TiO2-II (Pbcn), +1% [001] uniaxial strain, lateral dimensions fixed; GFN1-xTB (tight binding) (remark: doubtful); electron band mass: 3.98 mₑ; vs lab value: unstrained TiO2 (anatase, I41/amd): electron mass 1 m_e (approximate)
TiSi7C8 (P3m1), -4.5% biaxial strain in the (0001) plane, other dimensions held; GFN1-xTB (tight binding); elastic strain energy: 79.50 meV atom⁻¹; mean in-plane stress (negative in compression): -27.48 GPa